## BaTa3W3N9 [P31m, No. 157]
DFT (r2SCAN) results
remark: the magnetic order is undecided
magnetic moment: 0.08 μ_B/atom

## Ba24N8BrF23 [P1]
r2SCANh results
crystal density: 5.06 g/cm³

## Na3H5Se4O16 [P-1, No. 2]
DFT (r2SCAN) results
crystal density: 3.07 g/cm³
energy relative to the most stable decomposition products: 1 meV atom⁻¹
cohesive energy: 3.57 eV atom⁻¹

## RbFe(CO3)2 (01-18) [R3, No. 146]
r2SCAN+U+rVV10 results
remark: may be polar
surface energy per unit area: 0.58 J/m^2

## Ca3CoO4 [I-43m]
DFT (r2SCAN) results
remark: the magnetic order is undecided
magnetic moment: 0.38 μ_B/atom

## NaBiTe2 [C2/c, No. 15]
HSE06 with spin-orbit coupling results
calculated band gap E_g: 0.33 eV

## BaSrPdTiO6 [F-43m, No. 216], V_O⁰, O-rich limit
r2SCAN+rVV10 results
formation energy E_f: 2.03 eV

## Fe5Si2Te2 [P42/m]
DFT (r2SCAN) results
site magnetic moment (max.): 2.88 Bohr magnetons
μ_0M: 0.00 T
absolute spin polarisation at the Fermi level: 0.00 %
lowest energy among non-FM spin configurations, referenced to FM: -19 meV per magnetic atom

## BaNiO2 [Cmcm, No. 63]
r2SCAN+rVV10 results
crystal density: 6.04 g/cm³
energy relative to the most stable decomposition products: 103 meV atom⁻¹
cohesive energy: 5.22 eV atom⁻¹

## SrMgO2 [Pnma, No. 62]
DFT (r2SCAN) results
bulk modulus: 111 GPa

## Ga(SeH)Se [Cc, No. 9]
DFT (r2SCAN) results
crystal density: 4.29 g/cm³
energy relative to the most stable decomposition products: 14 meV atom⁻¹
cohesive energy: 2.99 eV atom⁻¹

## KW2N3 [P-6m2]
DFT (r2SCAN) results
crystal density: 10.78 g/cm³
energy relative to the most stable decomposition products: 12 meV atom⁻¹
cohesive energy: 5.75 eV atom⁻¹
N(E_F): 0.15 per eV per atom